Computed values

DFT-r2SCAN gives ordered Hf0.5Zr0.5O2 (space group P21/c) a density of 7.27 g/cm³, an energy above competing phases of 54 meV/atom and a cohesive energy of 7.63 eV/atom.
DFT-r2SCAN gives ZnNi2Ba2 (space group R-3m) a density of 5.25 g/cm³, an energy above competing phases of 1 meV/atom, a cohesive energy of 3.07 eV/atom and a states at Fermi level of 0.86 per eV per atom.
r2SCAN+rVV10 gives ordered Mg0.6Hg0.4Se (space group C2) a density of 5.32 g/cm³, an energy above competing phases of 34 meV/atom and a cohesive energy of 3.00 eV/atom.
DFT-r2SCAN gives Ga4Au4Y3 (space group Immm) a density of 9.91 g/cm³, an energy above competing phases of 31 meV/atom, a cohesive energy of 4.17 eV/atom and a states at Fermi level of 0.39 per eV per atom.
vdW-DF3-opt2 gives Pb3TeSe2 (space group P-3m1) a density of 8.14 g/cm³ and an energy above competing phases of 6 meV/atom.
DFT-r2SCAN predicts that Zn7Ta8MoO28 (space group P1) has a density of 7.36 g/cm³, an energy above competing phases of 63 meV/atom and a cohesive energy of 6.14 eV/atom.
DFT-r2SCAN predicts that Sc5SbTe5 (space group Cm) has a density of 5.32 g/cm³, an energy above competing phases of 4 meV/atom, a cohesive energy of 4.48 eV/atom and a states at Fermi level of 0.46 per eV per atom.
r2SCAN+rVV10 gives Li3Sb (space group Fm-3m) a density of 3.41 g/cm³, an energy above competing phases of -76 meV/atom and a cohesive energy of 2.64 eV/atom. Experiment gives it a density of 3.29 g/cm³ (β).